Within HSE06 ΔSCF, a Si atom (bonded to 2 N at 1.79 to 1.82 Å, 1 Si at 2.33 Å and 1 Ga at 2.40 Å; 1.1 Å from the defect's centre; 1.6 Å into the amorphous Si3N4 from the interface at the metal face (0001) of Al0.25Ga0.75N) at an N vacancy (charge -1; 1.2 Å into the amorphous Si3N4 from the interface at the metal face (0001) of Al0.25Ga0.75N) in a stack of Al0.25Ga0.75N/Si3N4 heterostructure formed on the polar surfaces of Al0.25Ga0.75N (remark: atoms' shifts narrowly missed their lab check; one small model of the interface; the frozen core made Si's shifts 12% too large in test molecules) is found to have a core-level Si 2p binding-energy shift (relative to the mean line inside the amorphous Si3N4 without the defect) of -2.12 eV.
Within HSE06 on r²SCAN geometries, an O atom (bonded to 4 In; 2.87 Å from the defect) at an O vacancy holding two H (charge +2; as one H on metal and a hydroxyl; the missing O was bonded to 1 In and 2 Zn; nearest metals Zn at 1.7 Å, In at 2.1 Å, Zn at 2.5 Å, In at 3.4 Å and In at 3.5 Å) in amorphous In-Zn-O with In:Zn = 2:1 (remark: such values missed their lab check; a learned potential made the glass) is found to have a quadrupole coupling C_Q of ¹⁷O of 1.81 MHz.